Pb3ZnGe5O14 (P321) was studied in r2SCAN meta-GGA, where its density equals 6.77 g/cm³, its energy above competing phases equals 31 meV/atom and its cohesive energy equals 4.67 eV/atom. Within DFT (PBE), rock salt lutetium monotelluride is found to have a net moment of 0.00 μB per atom. Sr₃EuRhO₆ (R3̄c, No. 167) was studied in r2SCAN meta-GGA, where its volume equals 14.4 Å³ per atom. Within DD-r²SCANH with spin-orbit coupling, eulytine (bismuth orthosilicate) is found to have an excess of the least direct gap over the band gap by DD-r2SCANH of 0.07 eV.